DFT results

According to r2SCAN molecular dynamics, the recoil ejection of F from the surface of α-cristobalite SiO$_{2}$(101) slab bearing 4.9 fluorine atoms per square nanometer (F recoil of 8.901 eV, one trajectory, polar 50° from the outward normal, azimuth random among open directions, F outermost with 1 F-Si bond to the surface, 1.63 nm² cell, 0 K) has a peak restoring force on F of 4.56 eV/Å, a height gained by the fluorine atom at the force maximum of 0.28 Å, an ejection angle from the surface normal as the F clears the surface of 58 degrees, a lateral KE of the ejected F as it comes clear of 0.92 eV, a total kinetic energy of the slab atoms at the moment the F comes clear of 0.41 eV and a max atomic displacement (slab atoms, at the time of F escape) of 0.24 Å.
At the r2SCAN molecular dynamics level, the recoil ejection of F from the surface of reconstructed bare m-HfO$_{2}$ (001), with O swapped for 2 F at 8.5 nm⁻² (F atom 2.54 Å below the topmost atom, with 3 F-Hf bonds to the surface, 16.88 eV recoil along the outward surface normal, 1.06 nm² cell, 0 K, single trajectory) shows a peak restoring force on F of 10.49 eV/Å, a height gained by the fluorine atom at the force maximum of 1.61 Å, an ejection angle from the surface normal as the F clears the surface of 45 degrees, a lateral KE of the ejected F as it comes clear of 1.04 eV, a total kinetic energy of the slab atoms at the moment the F comes clear of 5.31 eV and a max atomic displacement (slab atoms, at the time of F escape) of 2.31 Å.